Rh2PtCuAl4 (space group R-3m, No. 166) / r2SCAN meta-GGA (remark: without LO-TO splitting) / highest zone-center phonon frequency: 328 cm⁻¹
BaAu2 (space group P6/mmm, No. 191) / PBEsol+SOC (remark: without LO-TO splitting) / highest zone-center phonon frequency: 114 cm⁻¹
ordered MgZn0.5Cd0.5SnO4 (space group Imm2, No. 44) / PBE0 (remark: without LO-TO splitting) / highest zone-center phonon frequency: 701 cm⁻¹
α-selenium dioxide, -1% (001) biaxial strain / r²SCAN+D3(BJ) (remark: without LO-TO splitting) / highest zone-center phonon frequency: 944 cm⁻¹
laitakarite (Bi4Se3) / vdW-DF-cx (remark: without LO-TO splitting) / highest zone-center phonon frequency: 162 cm⁻¹
TaPtRhZn (space group I-4m2, No. 119) / DFT (PBEsol) (remark: without LO-TO splitting) / highest zone-center phonon frequency: 203 cm⁻¹
TiNbMo2O6 (space group R3, No. 146) / r2SCAN meta-GGA (remark: without LO-TO splitting) / highest zone-center phonon frequency: 610 cm⁻¹
Al2Ga2P3As (space group P3m1) / BEEF-vdW (remark: without LO-TO splitting) / highest zone-center phonon frequency: 433 cm⁻¹
Cs2Ga2As2O (space group C2/m, No. 12), sheared by +4.5% between the [100] and [010] axes / HSE06 hybrid DFT (remark: without LO-TO splitting) / highest zone-center phonon frequency: 648 cm⁻¹
YAlTe2 (space group Pm, No. 6) / PET-MAD-S 1.6 (machine-learned potential) (remark: without LO-TO splitting) / highest zone-center phonon frequency: 297 cm⁻¹
Ir5Al4Ge (space group P4/mmm), +2% uniaxial strain along [110], other dimensions held / r2SCAN meta-GGA (remark: doubtful: the k-mesh, or the interpolation on it, may be too coarse; without LO-TO splitting) / highest zone-center phonon frequency: 427 cm⁻¹
oxygen (space group P4_2/mnm, No. 136), at 3 gigapascals / HSE06+D3 (remark: without LO-TO splitting) / highest zone-center phonon frequency: 1750 cm⁻¹